First-principles data

## KSc21Te32 [P2/m]
r2SCAN+rVV10 results
G: 28 GPa
E-modulus: 68 GPa

## CuNiW4O11Te2 [I-4m2]
DFT (r2SCAN) results
G: 68 GPa
E-modulus: 175 GPa